Calculations on Cu8In6Sn6Bi3Sb (Pm, #6) with PBEsol yield a density of states within about 0.4 eV of the Fermi level of 0.378 states/eV per atom and an energy of mixing from Cu4In3Sn3Sb2 and Cu4In3Sn3Bi2 in the R3m structure of -1.700 meV/atom.